Computed values

1. 2H-molybdenum disulfide, oxygen–tantalum defect pair (O(S)–Ta(Mo)), 2H polytype, at the measured lattice, charge -1, Cs symmetry, local vibrational mode: the 3rd highest of 3: r²SCAN (remark: may lie within the host's longitudinal optical band) proportion of the vibrational mode's kinetic energy localised on the oxygen of the defect 0.87, fraction of the mode's kinetic energy on a Mo atom 2.08 Å from the defect's O atom (larger fraction of 2 such atoms) 0.05, mode KE fraction on one Mo at 2.08 Å from defect O (lower of 2 values) 0.05, vibration angle of the defect's O atom with respect to the c-axis 90 deg
2. baddeleyite-type hafnium oxide, sulfur–strontium defect pair (S(O)–Sr(Hf)), charge +4, at a 3-fold site of O, C1 symmetry, local vibrational mode: the 2nd highest of 3, mainly a stretch of O-S: r²SCAN fraction of the mode's kinetic energy on one O atom 1.55 Å from the defect S atom 0.57, proportion of the vibrational mode's kinetic energy localised on the sulfur of the defect 0.35
3. gallium nitride, hydrogen–nitrogen defect pair (H(i)–N(i)), charge 0, C1 symmetry, local vibrational mode: the 3rd highest of 8, a bend or wag of H across its bond to N: r²SCAN proportion of the vibrational mode's kinetic energy localised on the hydrogen of the defect 0.93, fraction of the mode's kinetic energy on one N atom 1.02 Å from the defect H atom 0.04, vibration angle of the defect's H atom with respect to the c-axis 49 deg
4. indium phosphide, phosphorus-on-indium antisite defect, charge +2, Td symmetry, local vibrational mode: the 2nd highest of 2 found about its light atoms, mostly of atoms other than the defect's P, 3-fold degenerate, in a phonon gap: r²SCAN (remark: further local modes may be missing) weight in the mode's kinetic energy distribution (KED) of a single P at 2.27 Å from the defect P, highest of 4 such atoms 0.23, weight in the mode's kinetic energy distribution (KED) of a single P at 2.27 Å from the defect P, 2nd highest of 4 such atoms 0.23, proportion of the mode's vibrational kinetic energy localized on one P neighbor 2.27 Å from the P of the defect (3rd highest of 4 such neighbors) 0.23, fraction of the mode's kinetic energy on one P atom 2.27 Å from the defect P (4th largest among 4 such atoms) 0.23